Compound & Symmetry & Theory & Result \\
\hline
PbSnSTe & Pmm2 & DFT (r2SCAN) & a-axis lattice constant 4.312 Å; cell length b 6.206 Å; cell parameter along the c axis 4.688 Å; mass per unit volume 6.428 g/cm3; mean NN distance 2.924 Å; minimum first-shell distance around Pb 3.118 Å \\
Ru7Co & Amm2 & DFT-PBEsol & a-axis lattice constant 2.675 Å; cell length b 8.400 Å; cell parameter along the c axis 9.219 Å; mass per unit volume 12.29 g/cm3; mean NN distance 2.584 Å; minimum first-shell distance around Ru 2.575 Å \\